Relaxed structures from a DFT study of interstitial Au at the 30° Shockley partial in Si (Fd-3m)

They can include metastable forms and reference structures, such as a clean host or a free molecule. Learned potentials proposed many of the starting structures, and made any amorphous part.

The defect in the perfect supercell (AuSi576, charge -1), relaxed in r2SCAN:
577
Lattice="20.0042 -18.8602 0 20.0042 18.8602 0 0 0 15.3993" pbc="T T T"
Si 20.002 -16.501 -0.001
Si 22.223 -15.717 -0.001
Si 15.557 -13.356 -0.001
Si 22.222 -13.36 0.001
Si 17.78 -12.572 -0.001
Si 24.442 -12.575 0.001
Si 17.778 -10.215 -0.001
Si 24.423 -10.218 0.009
Si 20 -9.43 0
Si 26.632 -9.43 0.021
Si 20.003 -7.074 -0.001
Si 26.663 -7.072 0.003
Si 15.558 -6.286 -0.001
Si 22.225 -6.288 -0.001
Si 28.879 -6.276 0.009
Si 15.559 -3.929 -0.001
Si 22.228 -3.93 -0.001
Si 28.892 -3.921 0.003
Si 4.443 -3.144 -0.001
Si 11.113 -3.141 -0.001
Si 17.782 -3.145 -0.001
Si 24.45 -3.143 -0.001
Si 31.105 -3.109 0.017
Si 11.114 -0.784 -0.001
Si 17.783 -0.788 -0.001
Si 24.45 -0.786 -0.001
Si 31.111 -0.762 0.008
Si 37.786 -0.781 -0.001
Si -0.001 0.002 -0.001
Si 6.665 -0.002 -0.001
Si 13.337 0.001 -0.001
Si 20.006 -0.001 -0.001
Si 26.672 0.003 -0.001
Si 33.339 0.008 0
Si 6.663 2.354 0
Si 13.338 2.358 0
Si 20.005 2.357 -0.001
Si 26.672 2.36 -0.001
Si 33.339 2.364 0
Si 8.885 3.14 -0.001
Si 15.562 3.138 0.003
Si 22.228 3.144 -0.001
Si 28.893 3.149 -0.001
Si 35.562 3.148 -0.001
Si 8.885 5.495 -0.001
Si 15.565 5.492 0.003
Si 22.228 5.501 -0.001
Si 11.108 6.269 0.006
Si 17.784 6.285 0.001
Si 24.45 6.288 -0.001
Si 11.088 8.616 0.028
Si 17.792 8.642 0.003
Si 20.011 9.429 0.003
Si 13.358 11.815 0.026
Si 20.003 11.786 -0.001
Si 15.575 12.585 0.006
Si 22.226 12.573 -0.001
Si 13.4 9.386 0.097
Si 18.89 -15.716 1.924
Si 18.889 -13.359 1.924
Si 25.558 -13.359 1.925
Si 14.445 -12.57 1.923
Si 21.11 -12.574 1.925
Si 14.445 -10.213 1.923
Si 21.101 -10.217 1.929
Si 27.774 -10.216 1.927
Si 10.002 -9.427 1.922
Si 16.667 -9.429 1.923
Si 23.32 -9.43 1.933
Si 29.996 -9.433 1.938
Si 10.002 -7.07 1.923
Si 16.669 -7.072 1.924
Si 23.332 -7.073 1.927
Si 30.008 -7.073 1.921
Si 12.224 -6.285 1.923
Si 18.892 -6.288 1.924
Si 25.555 -6.288 1.927
Si 32.23 -6.277 1.934
Si 5.556 -3.927 1.923
Si 12.224 -3.927 1.923
Si 18.894 -3.932 1.923
Si 25.561 -3.929 1.925
Si 32.226 -3.922 1.925
Si 7.779 -3.142 1.924
Si 14.448 -3.143 1.924
Si 21.116 -3.144 1.924
Si 27.783 -3.137 1.927
Si 34.45 -3.141 1.923
Si 1.11 -0.785 1.924
Si 7.779 -0.785 1.924
Si 14.449 -0.786 1.924
Si 21.117 -0.787 1.924
Si 27.781 -0.78 1.926
Si 34.45 -0.783 1.924
Si 3.332 0.001 1.924
Si 10.002 0.001 1.924
Si 16.673 -0.005 1.925
Si 23.339 0 1.924
Si 30 0.016 1.931
Si 36.672 0.002 1.924
Si 3.332 2.358 1.924
Si 10.002 2.358 1.924
Si 16.674 2.351 1.926
Si 23.34 2.357 1.924
Si 30.002 2.371 1.928
Si 36.672 2.359 1.924
Si 5.554 3.144 1.924
Si 12.228 3.139 1.928
Si 18.896 3.141 1.925
Si 25.561 3.145 1.924
Si 32.227 3.149 1.925
Si 12.229 5.495 1.928
Si 18.897 5.499 1.925
Si 25.562 5.503 1.923
Si 32.227 5.505 1.924
Si 7.777 6.287 1.924
Si 14.461 6.255 1.94
Si 21.119 6.286 1.925
Si 27.783 6.291 1.923
Si 21.124 8.643 1.926
Si 27.785 8.648 1.922
Si 16.703 9.428 1.939
Si 23.344 9.431 1.925
Si 16.678 11.786 1.928
Si 23.339 11.789 1.923
Si 18.899 12.572 1.927
Si 25.561 12.576 1.923
Si 18.892 14.931 1.923
Si 21.114 15.717 1.924
Si 14.505 8.602 2.007
Si 20.002 -16.502 3.849
Si 22.224 -15.716 3.849
Si 15.555 -13.358 3.849
Si 22.224 -13.359 3.849
Si 17.777 -12.573 3.849
Si 24.446 -12.574 3.849
Si 11.112 -10.212 3.848
Si 13.333 -9.428 3.847
Si 13.334 -7.071 3.848
Si 26.672 -7.074 3.848
Si 8.891 -6.284 3.848
Si 15.557 -6.287 3.848
Si 28.897 -6.288 3.848
Si 8.891 -3.927 3.848
Si 15.559 -3.93 3.848
Si 22.226 -3.93 3.849
Si 28.895 -3.929 3.848
Si 35.561 -3.93 3.847
Si 4.445 -3.141 3.848
Si 11.113 -3.142 3.849
Si 17.783 -3.148 3.848
Si 24.449 -3.143 3.849
Si 31.116 -3.138 3.85
Si 4.445 -0.784 3.848
Si 11.114 -0.785 3.849
Si 17.785 -0.793 3.848
Si 24.449 -0.785 3.85
Si 37.783 -0.786 3.848
Si -0.003 0 3.848
Si 6.668 0.002 3.849
Si 20.006 -0.002 3.849
Si 33.339 0.003 3.849
Si 6.668 2.359 3.849
Si 20.007 2.355 3.849
Si 26.671 2.361 3.85
Si 33.338 2.36 3.849
Si 8.891 3.145 3.849
Si 22.229 3.143 3.849
Si 35.56 3.145 3.849
Si 8.891 5.503 3.848
Si 22.231 5.5 3.848
Si 28.892 5.509 3.849
Si 11.116 6.286 3.849
Si 24.452 6.289 3.848
Si 31.116 6.291 3.848
Si 24.457 8.647 3.847
Si 26.677 9.434 3.847
Si 26.673 11.791 3.847
Si 15.56 12.572 3.848
Si 22.231 12.574 3.85
Si 22.227 14.932 3.849
Si 17.78 15.716 3.849
Si 17.773 -10.215 3.85
Si 24.442 -10.216 3.852
Si 19.993 -9.431 3.852
Si 26.665 -9.431 3.851
Si 20.001 -7.074 3.85
Si 22.223 -6.287 3.851
Si 31.115 -0.78 3.85
Si 13.338 -0.003 3.85
Si 26.671 0.004 3.851
Si 13.339 2.353 3.852
Si 15.566 3.127 3.856
Si 28.892 3.154 3.851
Si 15.569 5.481 3.86
Si 17.788 6.283 3.852
Si 11.114 8.643 3.852
Si 17.802 8.642 3.859
Si 13.337 9.429 3.868
Si 20.021 9.429 3.855
Si 13.337 11.787 3.85
Si 20.011 11.788 3.851
Si 18.89 -15.716 5.773
Si 18.889 -13.359 5.773
Si 25.56 -13.358 5.774
Si 14.444 -12.571 5.773
Si 21.111 -12.573 5.773
Si 14.441 -10.214 5.773
Si 21.108 -10.216 5.774
Si 27.782 -10.215 5.775
Si 10.002 -9.427 5.773
Si 16.661 -9.429 5.774
Si 23.33 -9.431 5.774
Si 10.002 -7.07 5.773
Si 16.666 -7.072 5.774
Si 23.337 -7.073 5.774
Si 30.008 -7.074 5.774
Si 12.224 -6.285 5.773
Si 18.889 -6.288 5.774
Si 25.561 -6.288 5.774
Si 32.231 -6.289 5.774
Si 5.557 -3.927 5.773
Si 12.225 -3.928 5.774
Si 18.893 -3.932 5.774
Si 25.561 -3.93 5.774
Si 32.228 -3.928 5.774
Si 7.78 -3.141 5.773
Si 14.448 -3.146 5.774
Si 21.115 -3.144 5.774
Si 27.784 -3.143 5.774
Si 34.451 -3.143 5.774
Si 1.11 -0.785 5.773
Si 7.78 -0.783 5.774
Si 14.45 -0.79 5.774
Si 21.116 -0.787 5.774
Si 27.783 -0.784 5.774
Si 34.45 -0.785 5.773
Si 3.332 0.001 5.773
Si 10.003 0.002 5.774
Si 16.676 -0.013 5.774
Si 23.338 0 5.774
Si 30.003 0.007 5.773
Si 36.672 0.001 5.773
Si 16.68 2.339 5.774
Si 3.332 2.359 5.773
Si 10.003 2.359 5.774
Si 23.34 2.358 5.774
Si 30.003 2.364 5.773
Si 36.672 2.359 5.773
Si 5.555 3.145 5.774
Si 12.227 3.142 5.775
Si 18.898 3.138 5.774
Si 25.56 3.148 5.774
Si 32.226 3.147 5.773
Si 12.227 5.499 5.774
Si 18.901 5.496 5.774
Si 25.562 5.505 5.773
Si 32.226 5.504 5.773
Si 7.779 6.287 5.774
Si 14.452 6.281 5.774
Si 21.123 6.285 5.774
Si 27.782 6.295 5.773
Si 14.454 8.64 5.773
Si 21.136 8.643 5.774
Si 27.785 8.65 5.773
Si 10.005 9.429 5.775
Si 16.677 9.429 5.774
Si 23.352 9.432 5.773
Si 16.673 11.787 5.774
Si 23.345 11.789 5.773
Si 18.895 12.572 5.773
Si 25.564 12.577 5.773
Si 18.892 14.93 5.773
Si 21.114 15.717 5.773
Si 20.002 -16.502 7.698
Si 22.224 -15.716 7.698
Si 15.555 -13.358 7.697
Si 22.224 -13.359 7.698
Si 17.777 -12.573 7.697
Si 24.446 -12.573 7.698
Si 11.111 -10.212 7.698
Si 17.773 -10.216 7.696
Si 24.442 -10.216 7.696
Si 13.333 -9.428 7.699
Si 19.993 -9.431 7.695
Si 26.665 -9.431 7.698
Si 13.334 -7.071 7.699
Si 20 -7.074 7.697
Si 26.673 -7.073 7.7
Si 8.891 -6.284 7.699
Si 15.557 -6.287 7.699
Si 22.223 -6.287 7.697
Si 28.897 -6.288 7.702
Si 8.891 -3.927 7.698
Si 15.559 -3.93 7.699
Si 22.226 -3.93 7.699
Si 28.895 -3.929 7.7
Si 35.561 -3.93 7.699
Si 4.445 -3.141 7.698
Si 11.113 -3.142 7.699
Si 17.783 -3.148 7.7
Si 24.45 -3.144 7.699
Si 31.115 -3.136 7.697
Si 4.445 -0.784 7.698
Si 11.114 -0.785 7.699
Si 17.785 -0.793 7.7
Si 24.449 -0.786 7.699
Si 31.115 -0.778 7.696
Si 37.784 -0.786 7.698
Si -0.002 0 7.698
Si 6.668 0.002 7.698
Si 13.338 -0.003 7.698
Si 20.006 -0.002 7.7
Si 26.671 0.005 7.697
Si 33.339 0.003 7.698
Si 6.668 2.36 7.699
Si 13.339 2.353 7.697
Si 20.007 2.355 7.7
Si 26.671 2.362 7.697
Si 33.338 2.36 7.697
Si 8.891 3.145 7.699
Si 15.566 3.128 7.693
Si 22.229 3.143 7.699
Si 35.56 3.145 7.698
Si 28.891 3.154 7.695
Si 8.892 5.503 7.7
Si 15.569 5.482 7.689
Si 22.231 5.5 7.699
Si 28.892 5.509 7.696
Si 11.116 6.286 7.7
Si 17.788 6.283 7.696
Si 24.452 6.289 7.699
Si 31.116 6.291 7.698
Si 11.115 8.643 7.699
Si 17.804 8.642 7.689
Si 24.457 8.646 7.699
Si 13.338 9.429 7.681
Si 20.022 9.429 7.692
Si 26.677 9.434 7.699
Si 13.338 11.787 7.697
Si 20.011 11.787 7.696
Si 26.673 11.791 7.699
Si 15.561 12.572 7.699
Si 22.231 12.575 7.696
Si 22.227 14.932 7.698
Si 17.78 15.717 7.698
Si 14.508 8.603 9.541
Si 18.89 -15.716 9.622
Si 18.889 -13.359 9.622
Si 25.558 -13.359 9.623
Si 14.445 -12.57 9.622
Si 21.11 -12.574 9.622
Si 14.445 -10.214 9.623
Si 21.102 -10.217 9.618
Si 27.775 -10.216 9.622
Si 10.002 -9.427 9.624
Si 16.666 -9.429 9.623
Si 23.32 -9.431 9.616
Si 29.996 -9.433 9.614
Si 10.002 -7.07 9.624
Si 16.669 -7.072 9.623
Si 23.332 -7.073 9.621
Si 30.008 -7.073 9.628
Si 12.224 -6.285 9.624
Si 18.892 -6.289 9.624
Si 25.555 -6.289 9.622
Si 32.23 -6.276 9.612
Si 5.556 -3.927 9.623
Si 12.225 -3.928 9.624
Si 18.894 -3.932 9.625
Si 25.561 -3.929 9.623
Si 32.225 -3.921 9.621
Si 7.779 -3.142 9.623
Si 14.448 -3.143 9.624
Si 21.116 -3.145 9.624
Si 27.783 -3.136 9.621
Si 34.45 -3.142 9.624
Si 1.11 -0.785 9.622
Si 7.779 -0.785 9.623
Si 14.449 -0.786 9.624
Si 21.117 -0.787 9.624
Si 27.781 -0.779 9.621
Si 34.45 -0.783 9.622
Si 3.332 0.001 9.623
Si 10.002 0.001 9.623
Si 16.673 -0.005 9.623
Si 23.339 0 9.624
Si 30.001 0.017 9.616
Si 36.672 0.002 9.622
Si 3.332 2.358 9.623
Si 10.002 2.358 9.624
Si 16.675 2.351 9.623
Si 23.34 2.357 9.624
Si 30.002 2.371 9.618
Si 36.672 2.359 9.622
Si 5.554 3.144 9.623
Si 12.228 3.14 9.621
Si 18.896 3.142 9.623
Si 25.561 3.146 9.623
Si 32.227 3.149 9.622
Si 12.229 5.495 9.621
Si 18.897 5.499 9.623
Si 25.562 5.503 9.623
Si 32.227 5.505 9.622
Si 7.778 6.288 9.625
Si 14.461 6.256 9.608
Si 21.119 6.286 9.623
Si 27.783 6.291 9.623
Si 21.124 8.644 9.621
Si 27.785 8.648 9.624
Si 16.705 9.429 9.608
Si 23.343 9.431 9.622
Si 16.679 11.787 9.619
Si 23.339 11.789 9.623
Si 18.899 12.572 9.62
Si 25.561 12.576 9.623
Si 18.892 14.931 9.623
Si 21.114 15.717 9.622
Si 20.002 -16.501 11.547
Si 22.223 -15.717 11.547
Si 15.557 -13.356 11.547
Si 22.222 -13.36 11.546
Si 17.78 -12.572 11.547
Si 24.442 -12.575 11.546
Si 11.113 -10.213 11.548
Si 17.778 -10.215 11.547
Si 24.423 -10.217 11.539
Si 13.335 -9.428 11.548
Si 19.999 -9.43 11.547
Si 26.633 -9.43 11.53
Si 13.336 -7.071 11.548
Si 20.003 -7.074 11.548
Si 26.663 -7.073 11.546
Si 8.89 -6.284 11.548
Si 15.558 -6.286 11.548
Si 22.224 -6.287 11.549
Si 28.878 -6.275 11.54
Si 8.89 -3.927 11.548
Si 15.559 -3.929 11.549
Si 22.228 -3.93 11.549
Si 28.892 -3.92 11.545
Si 35.566 -3.921 11.548
Si 4.443 -3.143 11.548
Si 11.113 -3.141 11.548
Si 17.782 -3.145 11.549
Si 24.45 -3.143 11.549
Si 31.105 -3.109 11.53
Si 4.443 -0.787 11.548
Si 11.114 -0.784 11.549
Si 17.783 -0.788 11.549
Si 24.451 -0.786 11.549
Si 31.111 -0.762 11.539
Si 37.786 -0.78 11.547
Si -0.001 0.003 11.547
Si 6.665 -0.002 11.548
Si 13.337 0.001 11.549
Si 20.005 -0.001 11.549
Si 26.672 0.003 11.548
Si 33.34 0.008 11.546
Si 6.663 2.354 11.548
Si 13.337 2.358 11.549
Si 20.006 2.357 11.549
Si 26.672 2.36 11.548
Si 33.34 2.364 11.546
Si 8.885 3.141 11.55
Si 15.562 3.138 11.546
Si 22.228 3.144 11.549
Si 28.893 3.149 11.547
Si 35.562 3.148 11.547
Si 8.884 5.496 11.55
Si 15.565 5.492 11.546
Si 22.228 5.501 11.549
Si 28.894 5.506 11.548
Si 11.109 6.27 11.543
Si 17.784 6.286 11.547
Si 24.45 6.289 11.548
Si 31.117 6.29 11.548
Si 11.089 8.616 11.522
Si 17.792 8.642 11.545
Si 24.451 8.646 11.548
Si 13.401 9.387 11.45
Si 20.011 9.429 11.545
Si 26.673 9.433 11.548
Si 13.358 11.818 11.52
Si 20.004 11.787 11.548
Si 26.672 11.79 11.548
Si 15.575 12.585 11.541
Si 22.226 12.573 11.548
Si 22.224 14.93 11.548
Si 17.782 15.723 11.548
Si 18.894 -15.71 13.473
Si 18.893 -13.355 13.473
Si 25.541 -13.376 13.474
Si 14.446 -12.571 13.473
Si 21.115 -12.571 13.473
Si 27.648 -10.261 13.475
Si 14.446 -10.214 13.473
Si 21.11 -10.214 13.473
Si 29.853 -9.484 13.475
Si 10.002 -9.427 13.473
Si 16.668 -9.429 13.473
Si 23.33 -9.43 13.474
Si 10.002 -7.07 13.473
Si 16.669 -7.072 13.473
Si 23.335 -7.072 13.474
Si 29.962 -7.045 13.473
Si 12.224 -6.285 13.473
Si 18.892 -6.288 13.474
Si 25.559 -6.288 13.474
Si 32.231 -6.142 13.472
Si 5.555 -3.928 13.473
Si 12.225 -3.927 13.473
Si 18.894 -3.931 13.474
Si 25.562 -3.93 13.474
Si 32.226 -3.801 13.472
Si 7.778 -3.142 13.473
Si 14.448 -3.143 13.473
Si 21.116 -3.144 13.474
Si 27.784 -3.141 13.474
Si 34.471 -3.111 13.473
Si 1.106 -0.789 13.473
Si 7.778 -0.784 13.473
Si 14.448 -0.785 13.474
Si 21.117 -0.787 13.474
Si 27.783 -0.782 13.473
Si 34.46 -0.764 13.473
Si 3.327 -0.005 13.473
Si 10.001 0.002 13.473
Si 16.672 -0.002 13.474
Si 23.339 0 13.473
Si 30.004 0.009 13.473
Si 36.681 0.015 13.472
Si 3.324 2.349 13.473
Si 10.001 2.36 13.474
Si 16.672 2.355 13.474
Si 23.339 2.358 13.473
Si 30.004 2.364 13.473
Si 36.678 2.369 13.473
Si 5.544 3.131 13.473
Si 12.225 3.146 13.474
Si 18.895 3.143 13.474
Si 25.561 3.146 13.473
Si 32.228 3.147 13.473
Si 12.227 5.503 13.474
Si 18.894 5.501 13.474
Si 25.561 5.503 13.473
Si 32.228 5.504 13.473
Si 7.753 6.254 13.474
Si 14.46 6.268 13.473
Si 21.117 6.286 13.474
Si 27.783 6.291 13.473
Si 14.491 8.616 13.473
Si 21.118 8.644 13.474
Si 27.784 8.648 13.473
Si 16.694 9.425 13.473
Si 23.34 9.431 13.473
Au 12.182 10.224 13.471
Si 16.669 11.785 13.473
Si 23.338 11.788 13.473
Si 18.891 12.571 13.473
Si 25.56 12.575 13.473
Si 18.889 14.929 13.473
Si 21.111 15.714 13.473
Si 11.113 -10.213 15.397
Si 13.335 -9.428 15.397
Si 13.336 -7.071 15.398
Si 8.89 -6.284 15.397
Si 8.89 -3.927 15.398
Si 35.565 -3.921 15.398
Si 4.442 -0.787 15.398
Si 28.894 5.506 15.398
Si 31.117 6.29 15.397
Si 24.451 8.646 15.398
Si 26.673 9.433 15.397
Si 26.672 11.79 15.397
Si 22.225 14.93 15.397
Si 17.782 15.722 15.397
